At the strained cells' levels (r²SCAN, without spin-orbit coupling) level, AgCuCdSiSe4 in I-4 shows an electron DP constant of 5.3 eV.